Computed values

Formula, Space group, System, Functional, Remark, Result
CoSb6Te2, P-62m, -, DFT (LDA), -, crystal density 7.625 g/cm^3; avg. NN distance rNN 2.867 Å; lattice parameter a 8.218 Å; c 3.890 Å; average Sb-site bond length (first coordination sphere) 2.739 Å
LuNbO4 (lutetium niobium oxide), Cmmm, -, MACE-MPA-0 (machine-learned potential), without LO-TO splitting, highest optical phonon frequency at Γ 755 1/cm
B2 MgSc, Pm-3m, +1% uniaxial strain along [110], DFT-PBEsol, without LO-TO splitting, highest optical phonon frequency at Γ 267 1/cm
PtCu intermetallic, Cmmm, -, DFT-PBE, doubtful, DOS near EF (about ±0.2 eV) 0.459 states/eV per atom